With r2SCAN meta-GGA, we obtain for GeTaO3 in C2, #5 a volume of 16 Å³/atom.